Computed values

Sr9Tl10O14 [C2/m]
functional: DFT-r2SCAN
cell volume per atom: 20.5 Å^3/atom

Ir2Ga3Y3O12 [Ia-3d]
functional: DFT-r2SCAN
cell volume per atom: 11.9 Å^3/atom

Ga2ScAs2Te2 [P-3m1]
functional: r2SCAN+rVV10
cell volume per atom: 27.3 Å^3/atom

NaLa23V7O44(PO4) [Pm]
functional: DFT-HSE06
cell volume per atom: 15.9 Å^3/atom

CoNb4Te4 [I4/m]
functional: DFT (LDA)
cell volume per atom: 20.8 Å^3/atom

Na2MgTiP2O12S [Cc]
functional: r2SCAN+rVV10
cell volume per atom: 12.2 Å^3/atom

Zr18CsSe20 [Pmm2]
functional: DFT-r2SCAN
cell volume per atom: 22.0 Å^3/atom

CuPd2As6 [Pca2_1]
functional: DFT-r2SCAN
cell volume per atom: 18.0 Å^3/atom